First-principles data

| compound | symmetry | method | result | expt. |
|---|---|---|---|---|
| orthorhombic ZnSrOS | Pca21 | r²SCAN | electron mass (along b) 0.26 m_e; electron mass (along c) 0.37 m_e; electron mass (along a) 0.39 m_e | - |
| wurtzite CdO | - | r²SCAN | electron mass (in the ab plane) 0.067 m_e; electron mass (along c) 0.10 m_e | CdO (Fm-3m): electron mass = 0.3 m_e, electron mass = 0.14 m_e |
| triclinic MnRbO2 | P-1 | r2SCAN+U | electron mass (along c) 0.94 m_e; electron mass (at 21° from the normal to the bc plane) 5.8 m_e; electron mass (at 17° from [110]) 22 m_e | - |
| tetragonal BeHgSe2 | I-42d | r²SCAN | electron mass (in the ab plane) 0.15 m_e; electron mass (along c) 0.19 m_e | - |